PBEsol predicts that HfTiAg10 [I4/mmm] (-0.5% uniaxial strain along [001]) has a density of states within about 0.4 eV of the Fermi energy of 0.557 states/eV per atom, a strain energy of 0.075 meV per atom and a σ$_{uniaxial}$ (tensile > 0) of -0.340 GPa. r²SCAN gives CsHI$_2$ [I4/mcm] (-1.5% [100] uniaxial strain, lateral dimensions fixed) an electron effective mass of 0.67 m_e. PBEsol predicts that Mn$_4$As$_3$ [C2/m] (remark: not the ground state) has a volume of 14 A^3/atom. SevenNet-0 (machine-learned potential) predicts that GaCoRhTi [F-43m] (remark: not the ground state) has a volume of 14 A^3/atom. PBEsol predicts that AgDySe$_2$ [R-3m] has a volume of 23 A^3/atom. PBEsol predicts that Ga2STe2 [Imm2] (-0.75% biaxial strain in the (100) plane) has an electron effective mass of 0.28 m_e. PBEsol predicts that wolframite-type WMgO$_4$ ([010] axis strained uniaxially by -1%) (remark: doubtful: two programs disagree under PBEsol) has a hole effective mass (harmonic mean over directions) of 3.979 m_e. r²SCAN predicts that Bi$_2$Sr$_2$S$_7$ [Imma] (P = 4 GPa) has a first-shell S bond distance (max.) of 3.031 Å and a volume change of -6.928 %. r²SCAN+rVV10 gives C$_{16}$H$_{48}$Ge$_4$Tl$_2$P$_2$ [P-1] (remark: doubtful) a hole effective mass (harmonic mean over directions) of 8.585 m_e. r²SCAN+D4 gives ordered Mg$_{0.25}$Zn$_{0.75}$Se [P3m1] (with the lattice vectors of MgZn$_3$S$_4$) an electron effective mass of 0.16 m_e. HSE06+D3(BJ) gives C$_{26}$H$_8$I$_2$F$_{14}$N$_2$O$_4$ [P-1] an electron effective mass of 3.44 m_e. LDA gives InAs [P6$_3$mc] (with the lattice vectors of InSb) a lowest optical phonon frequency at Γ (imaginary shown as negative) of 48.22 cm⁻¹. r²SCAN gives V$_2$GeO$_6$ [C2/m] (ferromagnetically ordered) an enthalpy of formation of -2.3 eV atom⁻¹. rVV10 gives C$_{14}$H$_{12}$Cl$_6$Si$_2$ [P-1] (remark: doubtful: the cell isn't fully relaxed) an electron effective mass of 2.32 m_e. r²SCAN-L predicts that Hf4InC2Sb [P-6m2] (at 7.5 GPa) (remark: doubtful: the average over energy may be far from the value at the Fermi level itself, and can even change the other way) has a density of states within about 0.2 eV of the Fermi energy of 0.346 states/eV per atom. PBEsol gives Ni$_5$Fe$_2$Nb [I4/mmm] a volume of 11 A^3/atom. EAM (force field) gives NiPdCo$_4$ [Cm] a volume of 12 A^3/atom. LDA gives Ga$_3$Fe$_5$ [Cmmm] (remark: doubtful: it includes the strain energy of another functional's geometry) an enthalpy of formation of -0.1 eV atom⁻¹. PBEsol predicts that Sn$_2$GaNi$_4$Sb [I4/mmm] (remark: without LO-TO splitting) has a top zone-centre optical mode of 228 cm⁻¹. PET-OMat-S (machine-learned potential) gives Sn$_2$CuAg$_2$ [C2/m] an enthalpy of formation of 0.1 eV atom⁻¹. MACE-MPA-0 (machine-learned potential) predicts that Sr3AsClBr2 [P4/mmm] has an enthalpy of formation of -2.0 eV atom⁻¹. revTPSS gives AuMgAs [P6$_3$/mmc] (remark: doubtful: it includes the strain energy of another functional's geometry) an enthalpy of formation of -0.2 eV atom⁻¹. PET-OMAD-S+D3(BJ) (machine-learned potential) predicts that C$_4$H$_4$Cl$_2$ [P-1] (P = 1.5 GPa) has a volume of 11 A^3/atom. PBEsol predicts that Tl$_2$GeClBr$_3$ [Immm] has a volume of 32 A^3/atom. r²SCAN predicts that Ir$_7$Ti$_2$ [Fmmm] has a crystal density of 17.51 g/cm^3, a nearest-neighbor distance averaged over all atoms of 2.543 Å, a lattice parameter a of 4.800 Å, a lattice parameter b of 9.174 Å, a c-axis length of 12.41 Å and a mean first-shell distance ⟨R⟩ for the Ir site of 2.776 Å. PBEsol gives SnCd$_4$Se$_2$Te$_3$ [R3m] a volume of 26 A^3/atom. PBEsol predicts that TaNbVO$_6$ [P4$_2$nm] (remark: not the ground state) has a calculated E$_{gap}$ of 0.0 eV. HSE06 gives ordered Ag$_2$Al$_{0.5}$Ga$_{0.5}$ [Pmc2$_1$] a density of states within about 0.4 eV of the Fermi energy of 0.200 states/eV per atom. CHGNet 0.3.0 (machine-learned potential) predicts that IrNbPb$_2$O$_6$ [P4/mmm] (P4/mmm ordered phase, 33% dissimilar pairs) has a ΔE relative to the Fm-3m configuration of 46.44 meV per atom. PBEsol predicts that AuCaAs [P-62m] has an enthalpy of formation of -0.8 eV atom⁻¹. PBEsol predicts that LiAl2NbO6 [R3] (remark: without LO-TO splitting) has a top zone-centre optical mode of 733 cm⁻¹. rVV10 predicts that C4H12Br2CuN20 [P4nc] (on the lattice of C4H12Cl2CuN20) has a calculated E$_{gap}$ of 0.2 eV.